First-principles data

Formula & Symmetry & Case & experiment & Theory & Remark & Result \\
\hline
cubic perovskite barium titanate & - & - & - & r2SCAN & doubtful & harmonic average of the effective mass of holes over crystal directions 1.188 m_e \\
Pb$_2$SiGeN$_4$ & #156 & -1% biaxial strain in the (0001) plane & - & PET-OMat-S+D3(BJ) (machine-learned potential) & - & average volume per atom 15.3 Å³ per atom \\
ZnSnN$_2$ (zinc tin nitride) & #156 & - & - & B3LYP & doubtful: the k-mesh, or the interpolation on it, may be too coarse & theoretical VBM–CBM gap 0.46 eV \\
Dy$_2$IrNi & #225 & +1.5% uniaxial strain along [001] & - & r2SCAN & - & spin polarization around the Fermi energy -86.55 %; largest on-site spin moment 4.771 μB \\
HfSSe & C2/m & - & - & HSE06@PBE & - & theoretical VBM–CBM gap 1.40 eV \\
GeSi$_7$ & #25 & at 2 GPa & - & Tersoff (force field) & - & average volume per atom 19.9 Å³ per atom \\
Zr$_3$VC$_4$ & #221 & +1% biaxial strain in the (110) plane & - & PET-OMat-S (machine-learned potential) & - & E$_{strain}$ 3.523 meV atom⁻¹; average of the two in-plane principal stresses (tension taken as positive) 4.607 GPa \\
NiCo$_2$Si$_3$ & #123 & on the lattice of RuCo2Si3 & - & LDA & - & density of states N(E) averaged over approximately E$_F$ ± 0.2 eV 0.662 states/eV per atom \\
Sc$_4$YN$_5$ & #12 & - & - & PBE & - & average volume per atom 12.2 Å³ per atom \\
Re$_3$SnS$_4$Se$_4$ & #25 & - & - & PBE+D3(BJ) & - & density of states N(E) averaged over approximately E$_F$ ± 0.4 eV 0.339 states/eV per atom \\
Mn$_2$PI & #156 & - & - & rev-vdW-DF2 & not the ground state & formation energy per atom 0.13 eV per atom \\
FeCoNi & P3m1 & +2% uniaxial strain along [0001] & - & LDA & - & theoretical VBM–CBM gap 0.00 eV \\
Hf2GeSiO8 & C2/m & - & - & PBE & - & harmonic average of the effective mass of holes over crystal directions 1.780 m_e \\
W3MoSe8 & P-6m2 & +1% biaxial strain in the (0001) plane & - & PBEsol & - & electron effective mass 0.51 m_e \\
Mo (molybdenum) & - & - & shear modulus 119.49 GPa (298 K), Young's modulus 331 GPa (298 K), C11 455 GPa (single crystal), C12 179 GPa (single crystal) & AM05 & - & density of states N(E) averaged over approximately E$_F$ ± 0.2 eV 0.612 states/eV per atom; mean magnitude of the group velocity on the Fermi surface 7.968 10⁵ m/s; Hill-averaged shear modulus G$_H$ 128.5 GPa; E$_{VRH}$ 334.8 GPa; C$_{11}$ 498.6 GPa; C$_{12}$ 175.5 GPa \\
W$_4$SSe$_7$ & #8 & +1.5% uniaxial strain along [100] & - & PBE+D3(BJ) & - & E$_{strain}$ 0.719 meV atom⁻¹; applied uniaxial stress (σ > 0 for tension) 0.828 GPa \\